DFT results

Crystal  Symmetry  measured  Theory  Result
CaFe(CO₃)₂  P1̄, No. 2  -  r²SCAN+U  mass per unit volume 3.27 g/cm^3; E_hull (compound itself excluded from the hull) 1 meV/atom
Co9Pd  Amm2  -  DFT-r2SCAN  mass per unit volume 9.48 g/cm^3; E_hull (compound itself excluded from the hull) 50 meV/atom; E_coh per atom 4.62 eV atom⁻¹; density of states at the Fermi energy 0.78 per eV per atom
MgHfFe2Si2H2  P4mm  -  DFT-PBEsol  mass per unit volume 6.84 g/cm^3; E_hull (compound itself excluded from the hull) 172 meV/atom; density of states at the Fermi energy 0.54 per eV per atom
TiW2O7  P21/c  -  r²SCAN+U+rVV10  mass per unit volume 7.77 g/cm^3; E_hull (compound itself excluded from the hull) 20 meV/atom
CsBi5Co6O17  C2  -  r²SCAN+rVV10  mass per unit volume 6.65 g/cm^3; E_hull (compound itself excluded from the hull) 171 meV/atom; E_coh per atom 4.40 eV atom⁻¹
Sr₃LaWN₅  P2₁/c, No. 14  -  DFT-r2SCAN  mass per unit volume 5.99 g/cm^3; E_coh per atom 5.32 eV atom⁻¹
GaSn₃As₅  P1, No. 1  -  r²SCAN+rVV10  mass per unit volume 5.59 g/cm^3; E_hull (compound itself excluded from the hull) 30 meV/atom; E_coh per atom 3.33 eV atom⁻¹
PbNd₂Si₂Se₈  Cc, No. 9  PbNd2Si2Se8 (trigonal, R-3c): density 5.69 g/cm³ (X-ray density)  r²SCAN+rVV10  mass per unit volume 5.63 g/cm^3; E_hull (compound itself excluded from the hull) -20 meV/atom